r2SCAN+D3(BJ) gives CuTe2I (space group P21/c) (+2.25% shear strain between [001] and [010]) a mean nearest-neighbour (NN) spacing of 2.556 Å, a shortest center-to-vertex distance in the Cu coordination polyhedron of 2.538 Å and a maximum distance from Cu to its first-shell neighbors of 2.643 Å.
GGA-PBEsol gives NaSi (space group C2/c) (+2.4% biaxial strain in the (001) plane, other dimensions held) a mean nearest-neighbour (NN) spacing of 2.671 Å, a shortest center-to-vertex distance in the Si coordination polyhedron of 2.397 Å and a maximum distance from Si to its first-shell neighbors of 2.480 Å.
GGA-PBEsol predicts that Zr2SrBaO6 (space group R3m) (+2.25% (0001) biaxial strain, out-of-plane dimension fixed) has a mean nearest-neighbour (NN) spacing of 2.228 Å, a shortest center-to-vertex distance in the Zr coordination polyhedron of 2.082 Å and a maximum distance from Zr to its first-shell neighbors of 2.145 Å.
r²SCAN gives GeSi9 (space group I-4) (on the lattice of SnSi9) a mean nearest-neighbour (NN) spacing of 2.395 Å and a mean distance d_avg of the 4 nearest atoms from the Ge site of 2.437 Å.
GGA-PBEsol predicts that a 2D sheet of TiHf3SSe7 (+1% equibiaxial in-plane strain) has a mean nearest-neighbour (NN) spacing of 2.587 Å, a height difference Δz between the highest and lowest atoms of 3.216 Å, a shortest center-to-vertex distance in the Hf coordination polyhedron of 2.524 Å and a maximum distance from Hf to its first-shell neighbors of 2.681 Å.
r²SCAN gives VNbO5 (space group Pmn2_1) (uniaxially strained by -3% along [010], zero transverse strain) a mean nearest-neighbour (NN) spacing of 1.769 Å, a shortest center-to-vertex distance in the Nb coordination polyhedron of 1.787 Å and a maximum distance from Nb to its first-shell neighbors of 1.939 Å.
r2SCAN+D3(BJ) gives Mo2W2S3Se5 (space group Cm) (+2% (100) biaxial strain, out-of-plane dimension fixed) a mean nearest-neighbour (NN) spacing of 2.470 Å, a shortest center-to-vertex distance in the S coordination polyhedron of 2.416 Å and a maximum distance from S to its first-shell neighbors of 2.444 Å.
GGA-PBEsol predicts that NbTaO5 (space group P2/m) ([010], [100] shear strain component = +2.25%) has a mean nearest-neighbour (NN) spacing of 1.896 Å, a shortest center-to-vertex distance in the Nb coordination polyhedron of 1.849 Å and a maximum distance from Nb to its first-shell neighbors of 2.210 Å.